DFT results

When an O atom (neighbours Zn at 2.09 Å (which has 4 O), In at 2.11 Å (5 O), In at 2.19 Å (6 O), In at 2.22 Å (5 O); 2.65 Å from the defect) at an O vacancy (charge 0; the missing O was bonded to 2 In and 1 Ga; nearest metals Ga at 1.7 Å, In at 2.0 Å, In at 2.5 Å, Zn at 2.9 Å and In at 3.0 Å) in amorphous InGaZnO₄ generated with a cooling rate of 270 K/ps (1 eV broadening applied, energy calibrant: measured ZnO peak) is calculated with LAK with a full core hole on r2SCAN geometries (remark: not checked against measurements; a learned potential made the glass), the peak cross-section of the O K-edge absorption (1st of 4 peaks) is 0.70 Mb, the peak cross-section of the O K-edge absorption (2nd of 4 peaks) is 0.82 Mb, the peak cross-section of the O K-edge absorption (3rd of 4 peaks) is 0.77 Mb and the peak cross-section of the O K-edge absorption (4th of 4 peaks) is 0.74 Mb. When an O atom (of a hydroxyl; neighbours In at 2.17 Å (which has 6 O), In at 2.20 Å (6 O), In at 2.44 Å (6 O); H at 1.020 Å; 1.02 Å from the defect) at interstitial H (charge +1; as a hydroxyl; nearest metals In at 2.5 Å, In at 2.6 Å, In at 2.8 Å, Ga at 2.8 Å and In at 3.1 Å) in amorphous In-Ga-O with In:Ga = 2:1 (1 eV broadening applied, energy calibrant: measured ZnO peak) is calculated with r2SCAN with half a core hole (remark: not checked against measurements; a learned potential made the glass), the peak cross-section of the O K-edge absorption (1st of 2 peaks) is 1.01 Mb and the peak cross-section of the O K-edge absorption (2nd of 2 peaks) is 1.49 Mb. We ran r2SCAN with a full core hole on an O atom (neighbours Zn at 2.06 Å (which has 4 O), In at 2.12 Å (5 O), In at 2.17 Å (6 O), In at 2.37 Å (6 O)) in amorphous In-Zn oxide (In:Zn = 2:1) (defect-free, quenched sample 6, 1 eV broadening, energy scale calibrated to ZnO's measured peak) (remark: not checked against measurements; a learned potential made the glass) and found that its peak cross-section of the O K-edge absorption (1st of 4 peaks) is 0.94 Mb, its peak cross-section of the O K-edge absorption (2nd of 4 peaks) is 0.81 Mb, its peak cross-section of the O K-edge absorption (3rd of 4 peaks) is 0.43 Mb and its peak cross-section of the O K-edge absorption (4th of 4 peaks) is 0.34 Mb. We ran r2SCAN with a full core hole on an O atom (neighbours Ga at 1.87 Å (which has 5 O), Ga at 1.88 Å (3 O), In at 2.08 Å (5 O); 2.57 Å from the defect) at an O vacancy (charge 0; the missing O was bonded to 1 In and 2 Ga; nearest metals Ga at 1.6 Å, Ga at 1.6 Å, In at 2.9 Å, Ga at 3.1 Å and Zn at 3.1 Å) in In-Ga-Zn oxide (amorphous, 1:2:1 metal atomic ratio) (1 eV broadening applied, energy calibrant: measured ZnO peak) (remark: not checked against measurements; a learned potential made the glass) and found that its peak cross-section of the O K-edge absorption (1st of 3 peaks) is 1.03 Mb, its peak cross-section of the O K-edge absorption (2nd of 3 peaks) is 1.08 Mb and its peak cross-section of the O K-edge absorption (3rd of 3 peaks) is 0.31 Mb. We ran r2SCAN with half a core hole on an O atom (neighbours In at 2.22 Å (which has 6 O), In at 2.22 Å (5 O), In at 2.25 Å (6 O), In at 2.29 Å (5 O); 2.43 Å from the defect) at an O vacancy (charge +2; the missing O was bonded to 3 In; nearest metals In at 2.3 Å, In at 2.4 Å, In at 2.4 Å, In at 3.2 Å and In at 3.5 Å) in amorphous In-Zn-O with In:Zn = 5:1 (1 eV broadening applied, energy calibrant: measured ZnO peak) (remark: not checked against measurements; a learned potential made the glass) and found that its peak cross-section of the O K-edge absorption (1st of 2 peaks) is 1.50 Mb and its peak cross-section of the O K-edge absorption (2nd of 2 peaks) is 0.82 Mb. When the mean spectrum of 8 random O atoms in amorphous In-Zn-O with In:Zn = 1:3 (pristine, quenched model 5, 1 eV broadening, energies calibrated against the measured ZnO peak) is calculated with LAK with a full core hole on r2SCAN geometries (remark: not checked against measurements; a learned potential made the glass), the peak cross-section of the O K-edge absorption (the only peak) is 0.95 Mb. When an O atom (neighbours Ga at 1.84 Å (which has 4 O), Ga at 1.84 Å (4 O), Ga at 2.08 Å (5 O)) in amorphous In-Ga-O with In:Ga = 1:5 (pristine, quenched model 8, 1 eV broadening, energies calibrated against the measured ZnO peak) is calculated with r2SCAN with a full core hole (remark: not checked against measurements; a learned potential made the glass), the peak cross-section of the O K-edge absorption (1st of 3 peaks) is 1.23 Mb, the peak cross-section of the O K-edge absorption (2nd of 3 peaks) is 0.86 Mb and the peak cross-section of the O K-edge absorption (3rd of 3 peaks) is 0.44 Mb. When an O atom (neighbours Ga at 1.93 Å (which has 4 O), In at 2.22 Å (6 O), Zn at 2.22 Å (4 O), In at 2.34 Å (6 O); 3.91 Å from the defect) at an O vacancy (charge +2; the missing O was bonded to 1 In and 2 Ga; nearest metals In at 1.9 Å, Ga at 2.5 Å, Ga at 2.6 Å, Ga at 3.0 Å and Ga at 3.3 Å) in amorphous In-Ga-Zn oxide (In:Ga:Zn = 2:3:1) (1 eV broadening, energy scale calibrated to ZnO's measured peak) is calculated with r2SCAN with half a core hole (remark: not checked against measurements; a learned potential made the glass), the peak cross-section of the O K-edge absorption (1st of 2 peaks) is 1.10 Mb and the peak cross-section of the O K-edge absorption (2nd of 2 peaks) is 1.17 Mb. When an O atom (neighbours Ga at 1.85 Å (which has 4 O), Zn at 1.93 Å (4 O), In at 2.12 Å (4 O); 2.63 Å from the defect) at an O vacancy (charge +2; the missing O was bonded to 2 Ga; nearest metals Ga at 1.6 Å, Ga at 2.7 Å, Zn at 2.8 Å, Ga at 3.1 Å and In at 3.5 Å) in In-Ga-Zn oxide (amorphous, 1:3:2 metal atomic ratio) (1 eV broadening applied, energy calibrant: measured ZnO peak) is calculated with r2SCAN with a full core hole (remark: not checked against measurements; a learned potential made the glass; includes a lasting rearrangement of the glass), the peak cross-section of the O K-edge absorption (1st of 3 peaks) is 1.05 Mb, the peak cross-section of the O K-edge absorption (2nd of 3 peaks) is 0.78 Mb and the peak cross-section of the O K-edge absorption (3rd of 3 peaks) is 0.47 Mb. When an O atom (neighbours Ga at 1.86 Å (which has 5 O), Zn at 2.01 Å (5 O), In at 2.13 Å (6 O)) in In-Ga-Zn oxide (amorphous, 3:2:1 metal atomic ratio) (pristine, quenched model 2, 1 eV broadening, energies calibrated against the measured ZnO peak) is calculated with LAK with a full core hole on r2SCAN geometries (remark: not checked against measurements; a learned potential made the glass), the peak cross-section of the O K-edge absorption (1st of 4 peaks) is 0.80 Mb, the peak cross-section of the O K-edge absorption (2nd of 4 peaks) is 0.82 Mb, the peak cross-section of the O K-edge absorption (3rd of 4 peaks) is 0.89 Mb and the peak cross-section of the O K-edge absorption (4th of 4 peaks) is 0.36 Mb. We ran LAK with a full core hole on r2SCAN geometries on the mean spectrum of 56 random O atoms in In-Ga-Zn oxide (amorphous, 2:1:2 metal atomic ratio) (pristine structure, 1 eV smearing, energy scale set by matching the ZnO peak to experiment) (remark: not checked against measurements; a learned potential made the glass) and found that its peak cross-section of the O K-edge absorption (the only peak) is 0.91 Mb. When an O atom (neighbours Zn at 1.91 Å (which has 4 O), Zn at 1.92 Å (4 O), Zn at 1.99 Å (5 O), Zn at 2.05 Å (4 O)) in amorphous Ga-Zn-O with Ga:Zn = 1:5 (pristine, quenched model 6, 1 eV broadening, energies calibrated against the measured ZnO peak) is calculated with r2SCAN with half a core hole (remark: not checked against measurements; a learned potential made the glass), the peak cross-section of the O K-edge absorption (1st of 3 peaks) is 0.99 Mb, the peak cross-section of the O K-edge absorption (2nd of 3 peaks) is 0.80 Mb and the peak cross-section of the O K-edge absorption (3rd of 3 peaks) is 0.58 Mb.